Computed values

PBEsol predicts that CdGeK2O4 (I-4) has a formation energy from the elements of -1.63 eV/atom. HSE06 predicts that HfReSn2S8 (hafnium rhenium tin sulfide) (C2/m) has a formation energy from the elements of -0.64 eV/atom. r2SCAN gives the Hf-Rh-Zn compound Hf4RhZn (P4/mmm) a product of resistivity and electron mean free path along the c direction of 25.14 10⁻¹⁶ Ω m². r²SCAN+rVV10 gives the Ba-Sr-Pt compound BaSrPt (I4mm) a formation energy from the elements of -0.60 eV/atom. r2SCAN gives Hf2ZrSe6 (Cm) a maximum zone-centre phonon frequency ω_max of the modelled cell of 259.3 1/cm. PBEsol gives Al3Hf2Ir3Mg3Ti (Imm2) (remark: doubtful) a static dielectric constant of 36.9. LDA gives ordered Mg0.4Cd0.4Hg0.2Te (Imm2) a theoretical E_g (direct) of 0.828 eV. r2SCAN gives LaIrZn (P-6m2) (remark: without LO-TO splitting) a top zone-centre optical mode of 215 1/cm.